Calculated properties

RPBE run on WMoCo₆ (space group P6̄m2, no. 187), -0.5% (0001) biaxial strain finished: magnetic moment = 0.19 μB per atom
PBE run on CoNiGeSi (space group P2₁, no. 4), -1% (100) biaxial strain finished: density of states at the Fermi energy = 0.482 states/eV per atom, E_strain = 1.932 meV/atom, mean in-plane normal stress in the tension-positive convention = -2.465 GPa